{"formula": "O8 Ru3 Ti1", "sg": "P2/m", "case": "-2% (001) biaxial strain", "xc": "PBEsol", "DOS near EF (about ±0.4 eV) [states/eV per atom]": 0.638, "strain energy Es [meV/atom]": 7.397, "mean in-plane normal stress in the tension-positive convention [GPa]": -5.456}
{"formula": "Ge4 Sc1 Ta1", "sg": "F222", "case": "[100] axis strained uniaxially by +0.8%", "xc": "PBE", "length of lattice vector a [Å]": 5.202, "unit cell dimension b [Å]": 8.822, "unit-cell edge length c [Å]": 9.029, "density ρ [g cm⁻³]": 8.277, "mean NN distance [Å]": 2.700, "shortest Sc–X distance (X in the first shell) [Å]": 2.709}
{"formula": "Ba1 Ca1 Nb2 O6", "sg": "P4/mmm", "xc": "PBEsol", "density ρ [g cm⁻³]": 5.842, "mean NN distance [Å]": 2.165, "length of lattice vector a [Å]": 4.031, "unit-cell edge length c [Å]": 8.032, "average of the 12 shortest interatomic distances from the Ba site [Å]": 2.886}
{"formula": "C1 Si1", "sg": "P3m1", "lab value": "C1 Si1 (3C, F-43m): smallest direct gap 6.0 eV (298 K)", "xc": "GW (G0W0@PBE)", "calculated direct gap Eg,dir [eV]": 3.825}
{"formula": "In2 S1 Se1", "sg": "P-6m2", "case": "+1.6% (0001) biaxial strain", "xc": "PBE+D3(BJ)", "length of lattice vector a [Å]": 4.008, "unit-cell edge length c [Å]": 16.23, "density ρ [g cm⁻³]": 5.011, "mean NN distance [Å]": 2.606, "shortest In–X distance (X in the first shell) [Å]": 2.563, "largest In–ligand distance in the first coordination shell [Å]": 2.795}
{"formula": "C2 Si1 Ti1", "sg": "R3m", "xc": "GLLB-SC", "CBM effective mass [m_0]": 0.88}
{"formula": "pyrophanite (MnTiO3)", "sg": "R-3", "case": "-4.5% (0001) biaxial strain", "xc": "AM05", "calculated direct gap Eg,dir [eV]": 1.234}
{"formula": "Hf1 Nb2 O9 Pb3", "sg": "Cmmm", "case": "+0.5% (001) biaxial strain", "xc": "PET-OMat-S (machine-learned potential)", "strain energy Es [meV/atom]": 0.743, "mean in-plane normal stress in the tension-positive convention [GPa]": 1.656}
{"formula": "Pb1 Pd1 Ru1 Zn1", "sg": "P4mm", "case": "+1.6% biaxial (001) strain at constant perpendicular cell length", "xc": "PBEsol", "mean NN distance [Å]": 2.734, "shortest Pd–X distance (X in the first shell) [Å]": 2.715, "largest Pd–ligand distance in the first coordination shell [Å]": 3.348}
{"formula": "Ge1 Hf1 O4", "sg": "Cmmm", "xc": "LDA", "calculated energy band gap [eV]": 1.72}
{"formula": "Al1 Ga3 In2 N6", "sg": "P3m1", "xc": "PBEsol", "softest optical mode frequency at q = 0 (negative if unstable) [cm-1]": 53.75}
{"formula": "CoGe2", "sg": "Cmce", "case": "-0.5% biaxial strain in the (001) plane", "xc": "AM05", "DOS near EF (about ±0.4 eV) [states/eV per atom]": 0.410}
{"formula": "ErNbMo2", "sg": "P2/m", "case": "on the lattice of ZrNbMo2", "xc": "PBEsol", "DOS near EF (about ±0.2 eV) [states/eV per atom]": 1.772, "spin polarization near EF [%]": -46.67, "maximum site-projected spin moment [μ_B]": 2.593}
{"formula": "In1 Li1 O2", "sg": "P4_12_12", "xc": "PBEsol", "B0 [GPa]": 67}
{"formula": "Ga5AlN6", "sg": "P3m1", "case": "-1.2% biaxial strain in the (0001) plane", "xc": "GFN1-xTB (tight binding)", "atomic volume [Å^3/atom]": 12.6}
{"formula": "L10 PdAu", "xc": "EAM (force field)", "energy relative to the ordered P4/nmm structure [meV/atom]": -20.69}